Calculated properties

formula & case & method & remark & result \\
\hline
N_O defect near the interface between amorphous Al$_2$O$_3$ and the amorphous InGaZn$_4$O$_7$ beneath it & 2.2 Å into the amorphous InGaZn4O7 from interface 1, at a site bonded to 4 Zn & HSE06 hybrid DFT & one site in one model & total spin magnetisation in charge state 0 1 μ_B; N–Zn bond length, the shortest bond of the N atom, in charge state 0 1.931 Å; IAO charge of the N atom, charge state 0 -1.39 e; highest Hirshfeld atomic spin density, on N, q = 0 0.69 μ_B \\
near-interface O vacancy with incorporated Cl in the HfO$_2$/Si(001) stack & 0.3 Å into the amorphous HfO2 from interface 1, the upper (001) face of Si against HfO2 & HISS & one site in one model; the defect moves or rebonds away from this site; includes a wider rearrangement of the stack; not checked against measurements & energy gain on capture of a free Cl atom (positive if bound) without change of the charge state +1 4.96 eV \\
zinc-doped BeO, hexagonal BN-like polymorph with planarity enforced, 8.33% cation-site doping & stress-free, one quasi-random Be44Zn4O48 cell & HSE06 on r2SCAN+rVV10 geometries & not checked against measurements & valence-band maximum relative to that of the wurtzite phase, aligned at the anions -0.33 eV; conduction band edge position relative to the wurtzite conduction band edge, aligned at the anions -1.06 eV \\
reaction Ru(acac)2* → Ru(acac)* + acac* on Al/Ru-terminated RuAl(110) & acac: acetylacetonate & optB88-vdW//rev-vdW-DF2 & this method puts whole depositions too far uphill & reaction energy with each species adsorbed separately -0.27 eV \\
In-Ga-O in the amorphous phase (In:Ga at. ratio 1:5) & O atom (neighbours Ga at 1.90 Å (which has 4 O), Ga at 1.93 Å (4 O), Ga at 1.97 Å (4 O); 1.5 Å from the defect) at an O vacancy (charge +2; the missing O was bonded to 3 Ga; nearest metals Ga at 1.4 Å, Ga at 2.2 Å, Ga at 2.4 Å, Ga at 3.4 Å and Ga at 3.5 Å) & LAK ΔSCF on r2SCAN geometries & not checked against measurements; a learned potential made the glass; the structure isn't a minimum in HSE06; includes a lasting rearrangement of the glass; without the cell's charged background, about 0.2 eV higher per unit of positive charge & ΔE$_B$(O 1s) with respect to the pristine-film O average 0.83 eV \\
low-cristobalite SiO$_2$(101) with 4.9 OCH$_3$ per square nanometre & etch step (*O)3Si(OCH3) + H2O(g) → (*O)2Si(OCH3)(OH) + *OH (H2O breaking the Si-O back bond), 1.63 nm² cell & HSE06-D3(BJ)//r2SCAN+rVV10 & not checked against measurements & ΔE$_{ads}$ prior to reaction (< 0 when bound) -0.39 eV; product energy relative to the separated reactants 0.32 eV; product energy relative to the separated reactants at the best site found 0.17 eV \\
HfH(NH$_2$)Cl$_2$ on the mixed hafnium/nitrogen-terminated HfN (100) surface & - & optB88-vdW//rev-vdW-DF2 & the same calculation in rev-vdW-DF2 missed its lab check & formation energy referenced to solid Hf and gas-phase HCl, NH$_3$ and H$_2$ -7.71 eV \\
polar orthorhombic (Pca21) Hf0.5Zr0.5O2 with Sc on 9.38% of the cation sites and P on 9.38% of the cation sites & stress-free, one quasi-random Hf13Zr13Sc3P3O64 cell & r2SCAN meta-GGA & not checked against measurements & average ion-clamped dielectric constant ε$_∞$ 4.63 \\